DFT results

- Ir₇Ga (space group Fm-3m, No. 225): r2SCAN density of states within about 0.4 eV of the Fermi level 0.776 states/eV per atom